HSE06 run on zinc-blende gallium phosphide (F-43m), As_Ga, lowest formation energy configuration for each q (remark: the same atoms are lower as another defect; not checked against measurements) finished: (+2/+1) charge transition level above the VBM at -1.5% hydrostatic volume change = 0.793 eV, (+2/+1) charge transition level above the VBM at +1.5% hydrostatic volume change = 0.761 eV, thermodynamic transition level ε(+2/+1) relative to the valence band maximum under -2% biaxial strain in the (001) plane = 0.712 eV, thermodynamic transition level ε(+2/+1) relative to the valence band maximum under +2% biaxial strain in the (001) plane = 0.609 eV, defect level E(+2/+1) − Ev, uniaxially stressed along [110] to -1% strain = 0.717 eV, defect level E(+2/+1) − Ev, uniaxially stressed along [110] to +1% strain = 0.729 eV